Simulation summary

sodium carbonate [No. 194], (0001)-plane biaxial strain: +4.5%, cell clamped out of plane by PBE (remark: doubtful) -> directionally averaged hole effective mass (harmonic mean) 2.500 m_0
monoclinic rubidium tantalate [No. 12], +3.6% uniaxial deformation along [010] by PBEsol (remark: doubtful) -> directionally averaged hole effective mass (harmonic mean) 5.234 m_0